Compound  Symmetry  Case  Method  Remark  Result  experiment
Ni4PdFe  F-43m  -  MACE-MPA-0 (machine-learned potential)  -  lowest ω_opt(Γ) (< 0 if imaginary) 61.88 cm^-1  -
K6O2S  P-31m  -  r2SCAN  -  lowest ω_opt(Γ) (< 0 if imaginary) 29.48 cm^-1  -
CuSbS  Pmn21  -  LDA  -  lowest ω_opt(Γ) (< 0 if imaginary) 62.88 cm^-1  -
Pt3NiTa6  Amm2  +0.75% equibiaxial strain in (100)  r2SCAN  -  lowest ω_opt(Γ) (< 0 if imaginary) 22.27 cm^-1  -
NaIrS2  R3m  -  PBEsol  -  V/N 17.9 Å3/atom  -
AlInCuLiTe4  I-4  uniaxial strain ∥ [110]: +3%  r2SCAN  -  V/N 30.4 Å3/atom  -
MgSiPBi  I212121  -  HSE06  -  calculated Eg 0.83 eV  -
MgCdTeS  Pm  +3.6% shear strain between [001] and [010]  LDA  -  calculated Eg^dir 0.808 eV  -
Sr2Ca4TeSe5  C2/m  -  optB88-vdW  doubtful: it includes the strain energy of another functional's geometry  formation energy per atom -2.08 eV per atom  -
InTlSr2Cl2Br4  Pm  -  WC  -  orientationally averaged effective hole mass (harmonic average) 2.140 m_e  -
TiSi2  Cmcm  cell parameters taken from ZrSi2  r2SCAN  -  resistivity ρ at 300 K 34.1 μΩ cm  unstrained TiSi2 (C49, Cmcm): resistivity = 60 μΩ cm
Zn4Mg2Se4STe  P1  -  B1WC  -  calculated Eg 2.68 eV  -